| Formula | Space group | Functional | Result |
|---|---|---|---|
| CaIn2Sb2 | R-3m, no. 166 | r²SCAN+rVV10 | ρ × λ (worst axis) 401 ×10⁻¹⁶ Ω m² |
| CuRh3Zn2 | Cmmm, no. 65 | r2SCAN | ρ × λ (worst axis) 9.65 ×10⁻¹⁶ Ω m²; current spin polarization 29 % |